Computed values

Task: estimate the LAK on r²SCAN geometries result for an In atom (bonded to 7 O; to 6 O without the defect; 2.57 Å from the defect) at interstitial H (charge -1; as a hydroxyl; nearest metals In at 2.6 Å, Zn at 2.6 Å, Ga at 2.7 Å, In at 2.7 Å and In at 2.7 Å) in a-InGaZnO₄ (remark: such values missed their lab check, which had only other elements; a learned potential made the glass; metals trap two of the electrons, and in HSE06 such forms are almost never as stable as charge +1).
Answer: quadrupole coupling C_Q of ¹¹⁵In -286 MHz

Task: estimate the HSE06 on r²SCAN geometries result for an In atom (bonded to 6 O; 3.43 Å from the defect) at interstitial H (charge -1; as a hydroxyl; nearest metals Zn at 2.5 Å, Zn at 2.5 Å, Zn at 2.6 Å, In at 2.6 Å and In at 2.6 Å) in amorphous indium zinc oxide with an atomic In:Zn ratio of 1:1 (remark: such values missed their lab check, which had only other elements; a learned potential made the glass; metals trap two of the electrons, and in HSE06 such forms are almost never as stable as charge +1; the sign means little, as η is near 1).
Answer: quadrupole coupling C_Q of ¹¹⁵In -165 MHz

Q: What does HSE06 on r²SCAN geometries give for an In atom (bonded to 5 O; 3.79 Å from the defect) at interstitial H (charge -1; as H on metal; nearest metals In at 1.9 Å, In at 1.9 Å, In at 2.6 Å, In at 2.6 Å and In at 3.8 Å) in a-In₂O₃ (remark: such values missed their lab check, which had only other elements; a learned potential made the glass; usually not the lowest form at this charge)?
A: The quadrupole coupling C_Q of ¹¹⁵In is -378 MHz.

Task: estimate the LAK on r²SCAN geometries result for an In atom (bonded to 6 O at 2.09 to 2.29 Å) in amorphous In-Ga-Zn oxide (In:Ga:Zn = 10:1:1) (defect-free, quenched sample 1) (remark: such values missed their lab check, which had only other elements; a learned potential made the glass).
Answer: quadrupole coupling C_Q of ¹¹⁵In 218 MHz